We ran DD-PBE0 on HSE06 geometries on a complex of a Ge dopant on an Al site and a F dopant on an O site in alpha-Al2O3 (No. 167) (charge -1, spin 1/2, about C1 symmetry, nucleus: Al with 6 O at 1.87 to 2.03 Å, 3.03 Å from the atom with the most spin) (remark: this charge is never the stable one; the isotropic part lacks core polarization) and found that its isotropic ²⁷Al hyperfine coupling a is 14.8 MHz and its axial ²⁷Al hyperfine coupling b (A∥ = a + 2b) is 3.50 MHz. We ran r2SCAN on HSE06 geometries on a complex of a N vacancy and a Hf dopant on an Al site in AlN (charge -1, spin 1/2, about C1 symmetry, nucleus: Al with 4 N at 1.87 to 1.90 Å, 5.3 Å from the atom with the most spin) (remark: the isotropic part lacks core polarization) and found that its isotropic ²⁷Al hyperfine coupling a is 30.9 MHz and its axial ²⁷Al hyperfine coupling b (A∥ = a + 2b) is 1.88 MHz. When Al on B's site next to Be on B's site in h-BN (P63/mmc) (at the measured lattice, charge 0, spin 1/2, about C1 symmetry, nucleus: Al with 4 N at 1.75 to 2.03 Å, part of the defect, 1.79 Å from the atom with the most spin) is calculated with r2SCAN on HSE06 geometries (remark: the isotropic part lacks core polarization), the isotropic ²⁷Al hyperfine coupling a is -33.9 MHz and the axial ²⁷Al hyperfine coupling b (A∥ = a + 2b) is 4.47 MHz. When Al on Zr's site next to C on O's site in HfZrO4 (Pc) (polar orthorhombic phase, Hf and Zr in alternate (001) planes, charge 0, spin 1/2, on the O site with 1 Hf and 2 Zr at a mean 2.11 Å, about C1 symmetry, nucleus: Al with 3 O at 1.77 to 1.85 Å and 1 C at 1.94 Å, part of the defect, 1.94 Å from the atom with the most spin) is calculated with PBEsol on HSE06 geometries (remark: the isotropic part lacks core polarization), the isotropic ²⁷Al hyperfine coupling a is -43.5 MHz and the axial ²⁷Al hyperfine coupling b (A∥ = a + 2b) is 1.80 MHz.